{"compound": "one Au atom on a free-standing 1H-MoTe2 sheet with an isolated Mo vacancy", "system": "adsorption configuration, supercell of 62 atoms excluding the adatom", "method": "r2SCAN+rVV10", "E_HOMO vs. vacuum level on the side with the atom [eV]": -4.81, "LUMO energy relative to the vacuum level on the atom's side [eV]": -4.38}
{"compound": "Pb single atom on pristine InSe monolayer, free-standing", "system": "adsorption configuration, supercell of 64 atoms excluding the adatom", "method": "r2SCAN+rVV10", "E_HOMO vs. vacuum level on the side with the atom [eV]": -4.85, "LUMO energy relative to the vacuum level on the atom's side [eV]": -3.72}
{"compound": "single Cr atom on defective monolayer h-BN (divacancy, free-standing)", "system": "adsorption configuration, supercell of 70 atoms excluding the adatom", "method": "r2SCAN+rVV10", "E_HOMO vs. vacuum level on the side with the atom [eV]": -4.09, "LUMO energy relative to the vacuum level on the atom's side [eV]": -2.96}
{"compound": "Zn single atom on pristine GaSe monolayer, free-standing", "system": "adsorption configuration, supercell of 64 atoms excluding the adatom", "method": "HSE06+rVV10 on r2SCAN+rVV10 geometries", "E_HOMO vs. vacuum level on the side with the atom [eV]": -5.93, "LUMO energy relative to the vacuum level on the atom's side [eV]": -3.39}